DFT results

CaCuIn$_5$ (space group P4/mmm, No. 123) was studied in PET-OMat-S (machine-learned potential) (remark: without LO-TO splitting), where its highest optical phonon frequency at Γ equals 174 cm⁻¹.
Within BLYP, CdZn$_3$Se$_4$ (space group R3m, No. 160) (remark: without LO-TO splitting) is found to have a highest optical phonon frequency at Γ of 234 cm⁻¹.
Within PET-OMat-S (machine-learned potential), In2Al2PSb3 (space group R3m) (-2% biaxial strain in the (0001) plane) (remark: without LO-TO splitting) is found to have a highest optical phonon frequency at Γ of 404 cm⁻¹.
Nb2TiSiC4 (space group P3m1) (+1.6% uniaxial strain along [11-20]) was studied in SevenNet-l3i5 (machine-learned potential) (remark: without LO-TO splitting), where its highest optical phonon frequency at Γ equals 775 cm⁻¹.